With r2SCAN+rVV10, we obtain for Ag2BaSiTe4 (I222) a volume of 31.5 Å³ per atom.
With r²SCAN, we obtain for D024 Pd3Th a bulk modulus of 149 GPa.
Calculations on Nb6Zr13Hf8N27 (Fm-3m) with r²SCAN yield a formation energy of -1.75 eV per atom.
Calculations on FeSrO4 (Pnma) with r²SCAN yield a density of 4.20 g/cm³ and a cohesive energy of 4.82 eV/atom.
Calculations on TaNi2Na3O6 (C2/m) with r2SCAN+U+rVV10 yield a volume of 10.6 Å³ per atom.
Calculations on BeMgTe2 (Pna2_1) with r2SCAN+rVV10 yield a shear modulus of 22 GPa and a Young's modulus of 58 GPa.
Calculations on BaCN2 (R-3m) with r²SCAN yield a net magnetic moment of 0.00 μB per atom.
With HSE, we obtain for MgLaNaTeO6 (P2_1) a computed least direct gap of 4.74 eV and a computed band gap with spin-orbit coupling of 4.75 eV.
Calculations on CaGeOSe2 (P212121) with HSE yield a computed band gap of 3.38 eV.
With DD-r2SCANH with spin-orbit coupling, we obtain for Al2ZnSiN4 (Cm) a computed band gap of 5.95 eV.
Calculations on Zr(BH4)2F2 (Fmm2) with HSE yield a computed least direct gap of 6.19 eV and a computed band gap with spin-orbit coupling of 5.93 eV.
With HSE, we obtain for LiSn2O6H3 (Cm) a computed band gap of 4.74 eV.
Calculations on the (100) surface of LuY9Co8Al6 (Pm) with r²SCAN yield a surface energy of 1.33 J/m².
With r²SCAN, we obtain for Ag5Tl2O6 (P-31m) a density of 8.91 g/cm³, an energy above competing phases of 20 meV/atom, a cohesive energy of 3.11 eV/atom and a states at Fermi level of 0.58 per eV per atom.
With r2SCAN+rVV10, we obtain for Si16O31 (P312) a volume of 15.4 Å³ per atom.
With an optimally tuned hybrid (PBE-based, with a spin-orbit correction), we obtain for Th3SbN3 (C2/m) a computed excess of the least direct gap over the band gap, by the optimally tuned hybrid of 0.21 eV.
Calculations on Co16Ta6Si7 G phase with r²SCAN (remark: the magnetic order is undecided) yield a largest atomic moment of 1.11 μB, a magnetisation of 0.00 T, a size of the spin polarisation at Fermi level of 0.00 % and a lead of parallel spins over the best other order of -9 meV per magnetic atom.
Calculations on the (01-13) surface of UHf2C3 (P-3m1) with r²SCAN yield a surface energy of 2.03 J/m².
Calculations on α-Mg2SiO4 with HSE yield a computed least direct gap of 6.73 eV. As measured, Mg2SiO4 (Pnma) has an optical gap of 7.5 eV (forsterite, single crystal, onset of absorption, possibly excitonic, band gap may be higher, optical transmission).
Calculations on MgZn3O4 (R3m) with r2SCAN+rVV10 yield a volume of 11.7 Å³ per atom.
With r²SCAN, we obtain for NiLa2Si (P2_1/m) a shear modulus of 19 GPa and a Young's modulus of 52 GPa.
Calculations on Hf3C2S (P6_3/mmc) with r²SCAN yield a formation energy of -1.36 eV per atom.
With HSE06+D3, we obtain for AlYTeS2 (P-3m1) a volume of 26.3 Å³ per atom.
Calculations on the SnAcGe(151) surface (Cmcm) with r²SCAN yield a work function of 3.01 eV.